Simulation summary

Calculations on neutral antisite S on the Hg sublattice in HgS (P4_2/mnm) (periodic cell with 32 atoms) with M06-HF yield a calculated ε(lowest unoccupied) − ε(highest occupied) of 5.012 eV. Calculations on Sr at the Eu position in EuPtGe (P2_13) (1 out of 8) with DFT-r2SCAN yield an electronic density of states near the Fermi level (within about 0.4 eV) of 1.959 states/eV per atom, a spin polarization near E_F of 88.15 %, a total magnetic moment per cell of 48.63 μ_B and a maximum local spin moment of 6.867 μ_B. With DFT-PBEsol, we obtain for Nb at the Ti position in TiTaW2Mo4 (R-3m) (doped with 25% niobium) an electronic density of states near the Fermi level (within about 0.4 eV) of 0.586 states/eV per atom. Calculations on Sb at the Se position (site 8 of 9) in Nb4MoSSe9 (R3m) (doped with 11.1% antimony) with HSEsol (remark: doubtful) yield a total magnetic moment per cell of 2.837 μ_B. With r2SCAN+SOC, we obtain for the (11-20) surface of TiVMo2N4 (P-6m2) (slab thickness = 5.6 Å) an E_vac − E_F of 3.68 eV. Calculations on a neutral Au vacancy (site 3 of 5) in TaAu5 (Amm2) (36-atom cell) with r2SCAN+rVV10 yield an electronic density of states near the Fermi level (within about 0.4 eV) of 0.486 states/eV per atom. Calculations on a neutral vacancy on the As sublattice (site 3 of 6) in In4Al3As6Sb (Cm) (periodic cell with 42 atoms) with DFT-r2SCAN (remark: doubtful: the moment doesn't fit the electron count, so bands are partly filled on this k-mesh) yield a total magnetic moment per cell of 0.875 μ_B and a maximum local spin moment of 0.096 μ_B. With GAM, we obtain for the (010) surface of RbAu2PSe4 (I222) (12.0 Å film) an E_vac − E_VBM of 5.17 eV. Calculations on Zr3MoHf2Ta2C4N4 (C2/m) with DFT-HSE06 yield a calculated E_g of 0.00 eV. Calculations on the (10-10) surface of MoVC2 (P-3m1) (slab thickness = 5.0 Å) with DFT-HSE06 yield a calculated E_g of 0.00 eV. Calculations on Zn at the Fe position (9-fold site) in Fe3Al4 (I4/mmm) (1 out of 15) with DFT-PBEsol yield a lattice parameter a of 2.991 angstrom, a c-axis lattice parameter of 19.61 angstrom, a ⟨d⟩ from the doped site to its 9 NNs of 2.544 angstrom and a relative change in volume per atom of 1.129 %. With DFT-HSE06, we obtain for Te at the Al position in MgAl2O4 (Cmcm) (1 out of 12) (remark: doubtful: differences from other cells or methods may come from unequal k-meshes, smearings or other settings) a maximum local spin moment of 0.179 μ_B. Calculations on Pt at the Ir position in Sr5Ir3O12 (P-62m) (1 out of 6) with r2SCAN+D3(BJ) yield an electronic density of states near the Fermi level (within about 0.4 eV) of 0.486 states/eV per atom. Calculations on the (100) surface of Au4AgSn (C2/m) (9.6 Å film) with DFT-PBEsol yield a surface energy of 0.80 J/m². With DFT-r2SCAN, we obtain for BaPb3 (R-3m) a volume of 34.3 Å³ per atom. Calculations on cubic diamond (C) with WC yield a median of the energy distribution of optical transitions of 11.24 eV. Calculations on BeAg2SnS4 (I-42m) with PET-OMat-S (machine-learned potential) yield a volume of 21.5 Å³ per atom. Calculations on B at the C position (site 2 of 4) in NaC4N3 (P-1) (doped with 3.12% boron) with DFT-HSE06 yield a calculated largest eigenvalue gap in the neighborhood of the Fermi level of 3.724 eV, a calculated ε(lowest unoccupied) − ε(highest occupied) of 1.199 eV, a total magnetic moment per cell of 1 μ_B and a maximum local spin moment of 0.351 μ_B. With PET-OMAD-S (machine-learned potential), we obtain for Sr2CaMgCu4P4 (C2/m) a G_VRH of 45.59 GPa, a VRH Young's modulus of 113.6 GPa, a Γ-point frequency of the computational cell's topmost phonon branch of 334.5 cm-1, a mixing energy relative to SrCaCu2P2 and SrMgCu2P2 in the P-3m1 structure of 13.82 meV/atom, a ν_H of 0.246 and an isotropic aggregate V_P of 5.365 km/s. With DFT-r2SCAN, we obtain for neutral antisite Fe on the Pt sublattice in FePtPd2Ni4 (Pmmm) (periodic cell with 32 atoms) an electronic density of states near the Fermi level (within about 0.4 eV) of 0.843 states/eV per atom, a spin polarization near E_F of -63.56 %, a total magnetic moment per cell of 31.87 μ_B and a maximum local spin moment of 3.296 μ_B. Calculations on Al2GeSiO7 (Cc) with DFT-PBEsol yield a calculated largest eigenvalue gap in the neighborhood of the Fermi level of 4.207 eV and a calculated ε(lowest unoccupied) − ε(highest occupied) of 4.207 eV. Calculations on a neutral vacancy on the Ti sublattice in TiAlNb2C4 (P-1) (32-atom supercell, referenced to the pure elements) with DFT-PBEsol yield an E_form of 7.85 eV. With DFT-r2SCAN, we obtain for the (11-20) surface of CuGe (P63/mmc) (11.3 Å film) an average nearest-neighbor distance of 2.452 angstrom, a slab thickness d between the centres of the outermost atoms of 9.325 angstrom and a shortest interatomic distance of 2.420 angstrom. Calculations on a neutral vacancy on the In sublattice (site 2 of 7) in In7NAs6 (R3m) (42-atom supercell, referenced to the pure elements) with DFT-r2SCAN yield an E_form of 2.15 eV. Calculations on the (0001) surface of Ni2Se3 (R-3c) (slab thickness = 7.8 Å) with DFT-HSE06 yield an E_vac − E_F of 5.23 eV. With vdW-DF-cx, we obtain for a neutral Si-on-Mg antisite in BaMg2AgSi (I4mm) (25-atom cell, from the pure elements) (remark: doubtful: it includes the strain energy of another functional's geometry) an E_form of 0.21 eV. Calculations on B substituting for C (site 3 of 7) in SiC (Cm) (14.3% B) with DFT-HSE06 yield an electronic density of states near the Fermi level (within about 0.4 eV) of 0.103 states/eV per atom. Calculations on Mg4Al7Ge (C2) (far configuration) with DFT-PBEsol yield an electronic density of states near the Fermi level (within about 0.4 eV) of 0.429 states/eV per atom. Calculations on a neutral vacancy on the W sublattice (14-fold site) in Nb3W2Mo (P4mm) (periodic cell with 24 atoms) with DFT-HSE06 yield an electronic density of states near the Fermi level (within about 0.4 eV) of 0.710 states/eV per atom. With DFT-HSE06, we obtain for WGe2 (I4/mmm) (remark: doubtful: it includes the strain energy of another functional's geometry) an E_f of 0.06 eV/atom. With DFT-HSE06, we obtain for LiMnPt2Sn2 (P-4m2) a volume of 20.0 Å³ per atom. Calculations on the (0001) surface of AgCu8 (R-3) (slab thickness = 12.5 Å) with r2SCAN+SOC yield an E_vac − E_F of 4.75 eV.